r²SCAN run on 1T-PtSe2, nanosheet, 1L finished: ionisation energy = 5.96 eV
PW91 run on MgZn3S2Se2 (space group P3m1), (11-20) surface, 10.0 Å film finished: ionisation energy = 5.94 eV
HSE06@PBE run on Pb5S4Se (100) surface (space group C2/m), film thickness 6.2 Å (remark: doubtful: the step to a band edge, which was taken from another method's bands, may not hold here) finished: ionisation energy = 5.14 eV
PBE run on GaInAs2 (11-20) surface (space group P3m1), film thickness 8.4 Å finished: ionisation energy = 5.11 eV
PBEsol run on Al2AsSb (11-20) surface (space group P3m1), film thickness 6.3 Å finished: ionisation energy = 5.11 eV
RPBE run on Ga2Al2P3As (space group Cm), (010) surface, 5.9 Å film finished: ionisation energy = 5.57 eV
PBE run on Ga3PAs2 (100) surface (space group Imm2), film thickness 7.9 Å finished: ionisation energy = 5.09 eV
PBE+D4 run on CdMgSSe (11-20) surface (space group R3m), film thickness 8.3 Å finished: ionisation energy = 6.15 eV
PBE run on anatase-type ZrO2 (100) surface (space group I41/amd), film thickness 6.0 Å finished: ionisation energy = 6.49 eV
PBE run on β-Si3N4 (0001) surface, film thickness 5.9 Å finished: ionisation energy = 6.15 eV
PBE run on GaSc2N3 (10-10) surface (space group P-3m1), film thickness 8.1 Å finished: ionisation energy = 3.98 eV
PBE run on Ga2InSb3 (010) surface (space group Cm), film thickness 6.7 Å finished: ionisation energy = 4.58 eV